When the reaction O-SiH2(NHtBu)* + H2O → O-SiH2(OH)* + tBuNH2 (co-reactant's ligand exchange; following O-H* + SiH2(NHtBu)2 → O-SiH2(NHtBu)* + tBuNH2; the grafted Si is bonded to one O of the surface) on amorphous SiO$_{2}$ with 4.1 OH groups per square nanometer (in-plane supercell area 1.45 nm²) is calculated with r2SCAN+rVV10 (remark: one patch of a glass that a learned potential made), the Bader net atomic charge on the reacting Si atom, transition state is 3.04 e and the Bader net atomic charge on the reacting N atom, transition state is -1.46 e.